crystal  system  method  remark  In 1s XPS binding energy shift (initial-state approximation) referenced to the mean of all In sites in the defect-free film [eV]  change in the atom's initial-state In 1s binding energy on introducing the defect [eV]
amorphous indium-zinc oxide (5:1 In:Zn)  In atom (bonded to 5 O; 2.51 Å from the defect) at an O vacancy (charge +2; the missing O was bonded to 3 In; nearest metals In at 2.3 Å, In at 2.5 Å, In at 3.0 Å, In at 3.6 Å and In at 3.7 Å)  DFT-r2SCAN  not checked against measurements; a learned potential made the glass; includes a lasting rearrangement of the glass; without the cell's charged background, about 0.2 eV higher per unit of positive charge; with the core hole its sign may differ  0.10  0.24